First-principles data

Cs4MnAs2Cl12 in R-3m was studied in PBEsol, where its directional harmonic mean hole mass ⟨1/m_h*⟩⁻¹ equals 1.352 mₑ, its max. atomic spin moment m_s equals 4.201 μB, its G_VRH equals 9.86 GPa, its VRH Young's modulus equals 24.70 GPa, its elastic stiffness c11 equals 30.44 GPa and its elastic stiffness c12 equals 9.78 GPa.
Within PBE, a 2D form of W2Se3S (remark: doubtful) is found to have an E_vac − E_VBM of 5.06 eV.
Ti2NbCo2Al3 in Pmm2 (-3.6% uniaxial deformation along [100]) was studied in PET-OMat-S (machine-learned potential), where its V/N equals 14.5 A^3/atom.
Within HSE06, Pb3Bi2 in P-3m1 is found to have a calculated band gap of 0.00 eV.
Ti4NbN5 in R-3m was studied in PBEsol, where its enthalpy of formation equals -1.81 eV/atom.
Within PBEsol, TaMoC2 in R-3m (biaxial ε_∥ = +3.6%, (10-10) plane) is found to have a V/N of 11.0 A^3/atom.
Ru2Cl3Br3 in Pm (+1% biaxial strain in the (001) plane) was studied in PBE+D3(BJ), where its V/N equals 24.8 A^3/atom.
wurtzite silicon carbide (-1.5% uniaxial deformation along [11-20]) was studied in GLLB-SC, where its directional harmonic mean hole mass ⟨1/m_h*⟩⁻¹ equals 0.819 mₑ. Experimentally, unstrained SiC (α, hexagonal, P63mc) has a hole mass of 1 m_e.
Within PBEsol, Ag3Cu2NiSn2 in R3m (at 4 GPa) is found to have an electronic density of states near the Fermi level (within about 0.2 eV) of 0.354 states/eV per atom.
NaLuCo2F8 in I422 was studied in PBE+U, where its enthalpy of formation equals -3.15 eV/atom.
Ca5OSe4 in I4/mmm was studied in PBEsol, where its V/N equals 23.3 A^3/atom.
Al2Ga2NAs3 in Pm was studied in PET-OMAD-S (machine-learned potential), where its enthalpy of formation equals -0.33 eV/atom.